## 4H-silicon carbide, substitutional Ge impurity at the Si site neighboring a substitutional B impurity at the Si site, 4H polytype, charge 0, spin 1/2, on the hexagonal site of Si and the hexagonal site of Si, about C1 symmetry, nucleus: C with 3 Si at 1.86 Å, with the most spin
DD-PBE0 on HSE06 geometries results
isotropic ¹³C hyperfine coupling a: 72.7 MHz
axial ¹³C hyperfine coupling b (A∥ = a + 2b): 49.8 MHz
net spin on the atom (in its Voronoi cell): 0.550 electrons